Computed values

SevenNet-0 (machine-learned potential) run on AlNbO4 (space group F-43m) finished: G_H = 17.78 GPa, Young's modulus (Voigt–Reuss–Hill average) = 49.98 GPa, c11 = 103.1 GPa, c12 = 80.63 GPa, c44 = 24.17 GPa, Hill-averaged Poisson ratio = 0.406
DFT-PBEsol run on trigonal Sn2GeSi5 (space group P3m1) finished: G_H = 40.46 GPa, Young's modulus (Voigt–Reuss–Hill average) = 101.9 GPa, c11 = 124.4 GPa, c12 = 50.70 GPa, c13 = 31.00 GPa, c33 = 163.7 GPa
SevenNet-l3i5 (machine-learned potential) run on monoclinic TiZrCa2O6 (space group C2/m) finished: G_H = 81.71 GPa, Young's modulus (Voigt–Reuss–Hill average) = 209.7 GPa, Hill-averaged Poisson ratio = 0.283, v_L (polycrystal) = 8.038 km s⁻¹, polycrystalline transverse sound velocity = 4.420 km s⁻¹, θ_D^el = 631.8 K
MACE-MPA-0 (machine-learned potential) run on tetragonal Ga4Co3Ti (space group P4/mmm) finished: G_H = 71.94 GPa, Young's modulus (Voigt–Reuss–Hill average) = 186.9 GPa, c11 = 206.9 GPa, c12 = 123.0 GPa, c13 = 126.4 GPa, c33 = 230.6 GPa
PET-OMat-S (machine-learned potential) run on tetragonal CuBaP (space group I41md) finished: G_H = 29.59 GPa, Young's modulus (Voigt–Reuss–Hill average) = 75.96 GPa, c11 = 94.32 GPa, c12 = 40.11 GPa, c13 = 34.20 GPa, c33 = 122.5 GPa
SevenNet-0 (machine-learned potential) run on cubic Mg2SiSe4 (space group Fd-3m) finished: G_H = 23.77 GPa, Young's modulus (Voigt–Reuss–Hill average) = 63.73 GPa, c11 = 92.11 GPa, c12 = 53.92 GPa, c44 = 27.52 GPa, Hill-averaged Poisson ratio = 0.341
PET-OMat-S (machine-learned potential) run on tetragonal MoTa2Zr (space group P4/mmm) finished: G_H = 38.59 GPa, Young's modulus (Voigt–Reuss–Hill average) = 106.7 GPa, c11 = 266.7 GPa, c12 = 111.1 GPa, c13 = 99.41 GPa, c33 = 214.4 GPa
PET-OMAD-S+D3(BJ) (machine-learned potential) run on monoclinic CdRuSrH6 (space group Cm) finished: G_H = 31.69 GPa, Young's modulus (Voigt–Reuss–Hill average) = 79.73 GPa, Hill-averaged Poisson ratio = 0.258, v_L (polycrystal) = 4.144 km s⁻¹, polycrystalline transverse sound velocity = 2.366 km s⁻¹, θ_D^el = 363.2 K
MACE-MPA-0 (machine-learned potential) run on monoclinic InAgSTe (space group Cc) finished: G_H = 12.86 GPa, Young's modulus (Voigt–Reuss–Hill average) = 34.87 GPa, Hill-averaged Poisson ratio = 0.355, v_L (polycrystal) = 3.287 km s⁻¹, polycrystalline transverse sound velocity = 1.557 km s⁻¹, θ_D^el = 168.0 K
MACE-MPA-0 (machine-learned potential) run on WCo2Ni (space group P4/mmm) finished: G_H = 140.0 GPa, Young's modulus (Voigt–Reuss–Hill average) = 357.4 GPa, c11 = 423.9 GPa, c12 = 186.4 GPa, c13 = 190.6 GPa, c33 = 418.8 GPa
DFT (r2SCAN) run on hexagonal KBC (space group P-6m2) finished: G_H = 101.5 GPa, Young's modulus (Voigt–Reuss–Hill average) = 240.3 GPa, c11 = 395.1 GPa, c12 = 68.11 GPa, c13 = -1.76 GPa
PET-OMAD-S (machine-learned potential) run on trigonal Al9Nb2Ti (space group P-3m1) finished: G_H = 52.78 GPa, Young's modulus (Voigt–Reuss–Hill average) = 136.4 GPa, largest normal-mode wavenumber at the simulation cell's Brillouin-zone center = 330.8 1/cm, TiAl3–NbAl3 mixing energy (Pm-3m endmembers as reference) = -4.103 meV/atom, Hill-averaged Poisson ratio = 0.292, v_L (polycrystal) = 6.503 km s⁻¹
PET-OMat-S+D3(BJ) (machine-learned potential) run on monoclinic ZrHfS3Se (space group Pm) finished: G_H = 25.52 GPa, Young's modulus (Voigt–Reuss–Hill average) = 62.13 GPa, Hill-averaged Poisson ratio = 0.217
DFT-PBEsol run on cubic magnesium fluorozirconate finished: G_H = 37.79 GPa, Young's modulus (Voigt–Reuss–Hill average) = 97.95 GPa, c11 = 197.2 GPa, c12 = 21.39 GPa, c44 = 19.72 GPa
SevenNet-l3i5 (machine-learned potential) run on rhombohedral Na3Rb2CsAs2 (space group R-3m) finished: G_H = 5.18 GPa, Young's modulus (Voigt–Reuss–Hill average) = 13.71 GPa, c11 = 18.45 GPa, c12 = 8.67 GPa, c13 = 8.68 GPa, c33 = 30.76 GPa
SevenNet-l3i5 (machine-learned potential) run on rhombohedral GaAl2Lu2N5 (space group R-3m) finished: G_H = 72.03 GPa, Young's modulus (Voigt–Reuss–Hill average) = 194.0 GPa, c11 = 339.9 GPa, c12 = 167.9 GPa, c13 = 110.7 GPa, c33 = 436.8 GPa